Computed values

Task: estimate the HSE06@PBE result for GaIn2BP4 (Pm) (+4.5% shear strain between [010] and [001]).
Answer: calculated Eg^dir 0.794 eV

Task: estimate the PET-OMat-S (machine-learned potential) result for CuW2 (Fm-3m, cubic).
Answer: cell volume per atom 16.4 A^3/atom

Task: estimate the PBE+U result for Rb3Gd2Cl9 (P-3m1).
Answer: lattice parameter along the a axis 7.573 Å and length of lattice vector c 9.616 Å

Q: What does DFT (PBE) give for GaInSc2O6 (R3, rhombohedral) (under biaxial strain of -1.5% in the (10-10) plane)?
A: The cell volume per atom is 11.6 A^3/atom.